Bi2 S1 Se2 (space group R3m, rhombohedral), two-dimensional (2D) nanosheet, 1L nanosheet / r2SCAN+rVV10 / cleavage energy 0.30 J/m2
At2 C1 Lu2 (space group P-3m1, trigonal), two-dimensional (2D) nanosheet, thickness of 2 layers / rVV10 / cleavage energy 0.39 J/m2
ordered GaTe0.5S0.5 (space group P-3m1, trigonal), two-dimensional (2D) nanosheet, thickness of 2 layers / r2SCAN+D3(BJ) / cleavage energy 0.26 J/m2
C1 Ni1 O5 (space group P1, triclinic), two-dimensional (2D) nanosheet, thickness of 2 layers / rVV10 / cleavage energy 0.33 J/m2